Task: estimate the optB88-vdW result for Co2Al3 in P-3m1.
Answer: lowest optical phonon at the zone centre (negative if imaginary) 192.9 cm⁻¹

Task: estimate the DFT-LDA result for YCu2Al3 in P6/mmm (+4.5% shear strain between [0001] and [11-20]) (remark: without LO-TO splitting).
Answer: top optical phonon 499 cm-1

Q: What does r2SCAN meta-GGA give for NaMgAsO4 in I-4 (at 10 GPa)?
A: The static permittivity is 4.9.

Task: estimate the r2SCAN meta-GGA result for Ga2GeTe in I-42d (+2% biaxial strain in the (001) plane).
Answer: energy relative to the unstrained cell 5.721 meV/atom and mean in-plane stress, positive in tension 1.681 GPa

Q: What does DFT (PBEsol) give for RbMg4Bi3 in P4/mmm?
A: The elastic Debye temperature is 148.2 K.

Task: estimate the DFT (PBEsol) result for Li3AgCl4 in R3m.
Answer: elastic constant C13 21.10 GPa, elastic constant C33 45.35 GPa, elastic constant C44 5.67 GPa, Poisson's ratio (Hill average) 0.392, longitudinal speed of sound in a polycrystal 3.615 km/s and transverse speed of sound in a polycrystal 1.526 km/s

Task: estimate the evGW@r2SCAN result for vacancy-ordered double perovskite Cs2PbCl6 in Fm-3m (on the lattice of Cs2GeCl6).
Answer: computed smallest direct gap 4.159 eV

Task: estimate the OFR2 result for MoNi2 in Fd-3m (on the lattice of NbNi2).
Answer: density of states within about 0.2 eV of the Fermi level 1.348 states/eV per atom, spin polarisation near the Fermi level -0.95 % and largest spin moment on one atom 0.136 μB

Q: What does DFT (PBEsol) give for ordered Mg0.75Zn1.25Ge in P-43m?
A: The volume is 18.7 Å³/atom.

Task: estimate the r2SCAN meta-GGA result for V3In in P4/mmm.
Answer: density of states within about 0.4 eV of the Fermi level 0.745 states/eV per atom and highest zone-centre vibration of the computed cell 300.5 cm⁻¹

Task: estimate the r2SCAN meta-GGA result for PtAlO2 in R-3m (remark: without LO-TO splitting).
Answer: top optical phonon 795 cm-1

Q: What does WC give for TaNiAl in P-6m2?
A: The density of states within about 0.2 eV of the Fermi level is 0.822 states/eV per atom and the mean Fermi velocity is 2.302 10⁵ m/s.

Q: What does PET-OMAD-S (machine-learned potential) give for ordered AlP0.6As0.4 in Imm2 (at 2 GPa)?
A: The volume is 20.9 Å³/atom.

Task: estimate the r2SCAN meta-GGA result for Ta5V2 in R-3m.
Answer: phonon-limited resistivity at 300 K 31.6 μΩ cm

Q: What does M06-SX give for rock-salt LaP in Fm-3m?
A: The computed band gap is 0.16 eV.

Q: What does rVV10 give for SO3 in P21/c (+1.5% shear strain between [001] and [010])?
A: The lowest optical phonon at the zone centre (negative if imaginary) is 47.09 cm⁻¹.

Task: estimate the HSE06 hybrid DFT result for Zn3In2O6 in R3m.
Answer: volume 12.8 Å³/atom

Task: estimate the PET-OMAD-S (machine-learned potential) result for CaPbHf2O6 in Imm2.
Answer: volume 13.2 Å³/atom

Q: What does HSE06 hybrid DFT give for TaCoRh2 in P4/mmm?
A: The computed band gap is 0.00 eV.

Q: What does HSE06 hybrid DFT give for ZrPtO4 in I41md?
A: The computed band gap is 2.79 eV.

Q: What does HSE06 hybrid DFT give for GaB2P3 in P3m1 (+0.8% biaxial strain in the (0001) plane)?
A: The computed band gap is 0.85 eV.

Q: What does TASK give for MgBi2Te4 in R-3m?
A: The hole mass (harmonic mean over directions) is 0.351 m_e.

Task: estimate the r2SCAN meta-GGA result for GaAl3P2Bi2 in R3m.
Answer: energy of formation -0.20 eV/atom

Task: estimate the GW (G0W0@HSE06) result for RbTlIn2Cl4 in P2/m.
Answer: computed smallest direct gap 3.777 eV

Task: estimate the DD-RSH-CAM result for MgCdZn2O4 in Cmmm (+2.25% shear strain between [010] and [001]) (remark: doubtful: differences from other cells or methods may come from unequal k-meshes, smearings or other settings).
Answer: computed band gap 3.50 eV

Task: estimate the r2SCAN meta-GGA result for Li2Hg2PSb in R3m (-1.5% uniaxial strain along [1-100], other dimensions held) (remark: without LO-TO splitting).
Answer: top optical phonon 299 cm-1

Q: What does HSE06 hybrid DFT give for CsTlSiCl5Br in Imm2 (remark: without LO-TO splitting)?
A: The top optical phonon is 422 cm-1.

Q: What does MACE-MPA-0+D3(BJ) (machine-learned potential) give for Bi3SbSi2O10 in P1?
A: The energy of formation is -2.09 eV/atom.

Task: estimate the EAM (force field) result for Ni4Au in R-3m (at 2 GPa) (remark: without LO-TO splitting).
Answer: top optical phonon 296 cm-1

Task: estimate the DFT (PBEsol) result for CaY2Au3 in P4/mmm.
Answer: resistivity times mean free path, ρλ (along c) 15.68 10⁻¹⁶ Ω m²

Task: estimate the HSE06 hybrid DFT result for HfTi2SiO8 in Cmm2 (at 4.5 GPa).
Answer: lattice constant a 6.349 Å, lattice constant b 6.412 Å, lattice constant c 5.901 Å, density 5.949 g/cm³, mean distance to the nearest neighbour 1.856 Å and shortest distance from Ti to its first shell of neighbours 1.907 Å

Task: estimate the HSE06 hybrid DFT result for RuNi2Al3 in P-3m1.
Answer: lowest optical phonon at the zone centre (negative if imaginary) 152.0 cm⁻¹